First-principles data

NbWGe2Si2 [Cm], -1% biaxial strain in the (001) plane by PBEsol → largest Nb–ligand distance in the first coordination shell 2.743 Å, strain along the (001) plane normal 0.679 %
titanium niobium nitride (Ti₄NbN₅) [C2/m], ε_biax = +0.75% in the (100) plane by PBE → largest Nb–ligand distance in the first coordination shell 2.196 Å, strain along the (100) plane normal -0.532 %
niobium phosphide (Nb₂P₅) [Pnma], ε_biax = -1% in the (001) plane by PBE → largest Nb–ligand distance in the first coordination shell 2.980 Å, strain along the (001) plane normal 0.512 %
tantalum niobium nitride (TaNbN) [Cm], ε_biax = +4.5% in the (001) plane by PBEsol → largest Nb–ligand distance in the first coordination shell 2.196 Å, strain along the (001) plane normal -3.524 %